First-principles data

TiW (Cmmm), +2.4% uniaxial strain along [001] by DFT (PBE) → lattice parameter along the a axis 3.146 Å, unit cell dimension b 4.517 Å, unit-cell edge length c 4.595 Å, volumetric mass density 11.78 g/cm3, nearest-neighbor distance averaged over all atoms 2.753 Å, min. Ti–1NN distance 2.753 Å
moschelite (HgI) (I4/mmm), at 3 GPa by r2SCAN+D3(BJ) → hole eff. mass (directional harmonic avg.) 0.370 m_e
rhombohedral CsGeBr3 (R3m), +2.25% shear strain between [0001] and [11-20] by DFT (PBEsol) → hole eff. mass (directional harmonic avg.) 0.052 m_e, E(ε) − E(0) 0.598 meV atom⁻¹, τ_shear 0.256 GPa
BaSe3 (P-42_1m, no. 113), uniaxial [100] strain of +1.5% by DFT (PBEsol) (remark: without LO-TO splitting) → highest-frequency Γ mode without LO–TO splitting 243 1/cm
PbZnSe2 (R-3m, no. 166) by DFT (PBEsol) → E_form -0.44 eV atom⁻¹
TiSiC2 (P3m1, no. 156), -2.4% strain along [1-100], no Poisson relaxation by DFT (PBE) → nearest-neighbor distance averaged over all atoms 1.923 Å, min. Ti–1NN distance 1.974 Å, maximum first-shell Ti–neighbour separation r_max 2.087 Å
ordered Mo0.5W0.5STe (P-6m2, no. 187), -1.5% biaxial strain parallel to (0001) by PBE+D3(BJ) → εzz (z normal to the (0001) plane) 0.568 %
Ir3Co2Al5 (C2/m, no. 12) by DFT (PBE) → volumetric mass density 10.59 g/cm3, nearest-neighbor distance averaged over all atoms 2.524 Å, lattice parameter along the a axis 12.56 Å, unit cell dimension b 4.187 Å, unit-cell edge length c 5.143 Å, angle β between the conventional lattice vectors a and c 106.0 degrees
BaAl2ZrO6 (R32, no. 155) by DFT-LDA → hole eff. mass (directional harmonic avg.) 1.075 m_e
TaSiAs (P4/nmm, no. 129), +0.5% biaxial strain parallel to (001) by PET-OMAD-S (machine-learned potential) → E(ε) − E(0) 0.724 meV atom⁻¹, mean in-plane stress (negative in compression) 1.450 GPa
GaAs, uniaxial [111] strain of +2% by GW (G0W0 from PBE) → calculated Eg 0.80 eV; vs measured: unstrained GaAs (F-43m): band gap 1.42 eV (300 K, bulk)
Ce3ZrO8 (P4/mmm, no. 123) by MACE-MPA-0+D3(BJ) (machine-learned potential) → arithmetic mean of the Voigt and Reuss shear moduli 70.78 GPa, Young's modulus E in the Hill approximation 189.9 GPa, C11 280.9 GPa, C12 206.6 GPa, C13 107.5 GPa, C33 394.4 GPa
W2Mo2S5Se3 (P3m1), +3% biaxial strain in the (0001) plane by GFN1-xTB (tight binding) → E(ε) − E(0) 18.69 meV atom⁻¹, mean in-plane stress (negative in compression) 5.303 GPa
ordered Hf0.75Ti0.25S2 (P-4m2, no. 115) by vdW-DF-cx (remark: doubtful: it includes the strain energy of another functional's geometry) → E_form -1.45 eV atom⁻¹
NbWMo2Se8 (P3m1, no. 156) by DFT-LDA → calculated Eg 0.00 eV
GaBP2 (R3m, no. 160) by PBE+D4 (remark: without LO-TO splitting) → highest-frequency Γ mode without LO–TO splitting 733 1/cm